Computed values

formula	symmetry	case	functional	result
Cr3GeC	Cmcm	-	r2SCAN	D(E) averaged from about 0.4 eV below to about 0.4 eV above EF 0.585 states/eV per atom; spin polarization near the Fermi level 12.70 %; maximum site-projected spin moment 1.645 Bohr magnetons
tetragonal La1 Si1 Zn3	I4mm	(100) facet, 6.2 Å film	PBEsol	electron work function 3.64 eV